Calculated properties

We ran PBEsol on a (10$\bar{1}$0) slab of Cu$_2$Al (thickness ≈ 11 Å, indexed as {211} in the underlying cubic cell, Pt substituted for the outermost Al) and found that its average distance from each atom to its closest neighbor is 2.440 Å, its thickness excluding van der Waals radii is 9.161 Å and its nearest-neighbor distance between a substituted site and the rest of the film is 2.411 Å.
When Sc$_2$ZnN (0 0 1) (Cmcm) (4.4 Å thin film) is calculated with r2SCAN, the average distance from each atom to its closest neighbor is 2.277 Å, the vertical distance between the film's topmost and bottommost nuclei is 2.228 Å and the minimum interatomic distance is 2.172 Å.
When ScBiSe$_3$ (1 0 0) (P2$_1$/m) (13.0 Å thin film) is calculated with r2SCAN, the average distance from each atom to its closest neighbor is 2.694 Å, the vertical distance between the film's topmost and bottommost nuclei is 12.91 Å and the minimum interatomic distance is 2.521 Å.
When Zr$_3$RhCo$_2$Ga$_3$ (10$\bar{1}$0) (P$\bar{6}$2m) (18.0 Å thin film) is calculated with r2SCAN, the average distance from each atom to its closest neighbor is 2.565 Å, the vertical distance between the film's topmost and bottommost nuclei is 16.61 Å and the minimum interatomic distance is 2.464 Å.